Calculated properties

Compound; Space group; Case; Theory; Remark; Result
clean m-HfO2(001); -; etch step Cl2(g) → Cl (on 1 Hf and 1 O) + Cl (on 2 Hf) (Cl2 breaking its Cl-Cl bond), surface area of 1.06 nm² per cell; HSE06-D3(BJ)//r2SCAN+rVV10; "not checked against measurements; a barrierless path may exist; a higher saddle may lie on the way; the saddle covers only a later part of the step; the saddle may be that of another motion; the surface is metastable, as it has a lower form"; "activation energy referenced to the starting configuration of the path 0.00 eV; TS energy relative to separated reactants -1.55 eV; max_(i<j) (Ej − Ei) along the reaction path 0.00 eV"
cubic BAs; F-43m; Cr on B's site, charge +1, 2 unpaired electrons; GGA-PBEsol; from a small supercell, whose images affect the defect strongly; "Cr–As distance to the 4 nearest As neighbors 2.28 angstrom; Cr–As bond-stretching stiffness for each of the 4 As atoms closest to Cr 12.6 eV/Å²"
GaN; P6_3mc; ordered alloy formed by replacing 1 out of every 4 Ga atoms with Al, wurtzite, charge-neutral Ga3AlN4 supercell, space group P3m1, Al occupying entire (0001) planes, uniaxial tension along [0001], other stress components relaxed; r2SCAN meta-GGA; -; "length of the most stretched Ga–N bond at 12.5% tensile strain 2.210 angstrom; length of the most stretched Ga–N bond at 14% tensile strain 2.267 angstrom; length of the most stretched Ga–N bond at 14.5% tensile strain 2.290 angstrom; length of the most stretched Ga–N bond at 15% tensile strain 2.322 angstrom; length of the most stretched Ga–N bond at 15.6% tensile strain 2.346 angstrom; length of the most stretched Ga–N bond at 16.2% tensile strain 2.381 angstrom"
loss of one I atom from adsorbed AlF2I to the Al/Ni-terminated NiAl(110) surface, leaving AlF2* and I*; -; -; harmonic transition-state theory on RPBE//rev-vdW-DF2; -; "log10 of the backward rate constant in site⁻¹ s⁻¹ at 300 °C and unit coverages 10.4; base-10 logarithm of the reactive sticking coefficient at 300 °C 0.0"
otherwise clean Si(001)-2×1, with its top two layers of Ge; -; reaction Cl* + H* → HCl(g) (recombinative desorption) at the two atoms of one dimer (Ge-Cl and Ge-H), 2.36 nm² cell; r2SCAN+rVV10; this method missed its lab check on barriers; "activation barrier 1.65 eV; reverse activation energy from the adsorbed products 0.06 eV; overall barrier height, largest energy difference between any state and a later, higher one, counting desorption 1.92 eV"
reaction star-C4* → CCC* + C* on Ni/Si-terminated NiSi(111); -; star-C4: three bare carbon atoms around a fourth; harmonic transition-state theory on rev-vdW-DF2; "this method missed its lab check on barriers; the surface itself rearranges"; "log10 kf(200 °C) in s⁻¹ -0.2; log10 kf(300 °C) in s⁻¹ 2.2; log10 kf(400 °C) in s⁻¹ 3.9; log10 of the backward rate constant in site⁻¹ s⁻¹ at 300 °C and unit coverages -5.4"
Si(100)-(2×1), with one H on each dimer atom; -; reaction SiH4 → SiH3* + H* (opening one of the surface's Si-Si bonds), 1.18 nm² cell; ωB97M-V//r2SCAN+rVV10; r2SCAN+rVV10 missed its lab check on barriers; "reaction barrier from the adsorbed state 2.48 eV; TS energy relative to separated reactants 2.21 eV"
otherwise H-terminated In0.25Ga0.75N(0001); -; "reaction NH3(g) + CH3* → NH2* + CH4(g) (exchange with a surface group; the molecule's H atom bonds to the surface group's C atom, and the rest of the molecule stays on the surface) at a surface Ga atom, θ_H = 0.75 ML, neighbouring Ga site occupied by H, cell area 1.11 nm²"; transition-state theory on ωB97M-V//r2SCAN+rVV10; "not checked against measurements; one random arrangement of the alloy"; "log10(rate/s⁻¹) per free site from the gas at 1 Torr, 700 °C 2.7; log10(rate/s⁻¹) per free site from the gas at 1 Torr, 900 °C 2.7; log10(rate/s⁻¹) per free site from the gas at 1 Torr, 1100 °C 2.7; log10 of the rate coefficient in s⁻¹ for crossing the barrier out of the adsorbed state at 700 °C 4.7; log10 of the rate coefficient in s⁻¹ for crossing the barrier out of the adsorbed state at 900 °C 6.1; log10 of the rate coefficient in s⁻¹ for crossing the barrier out of the adsorbed state at 1100 °C 7.1"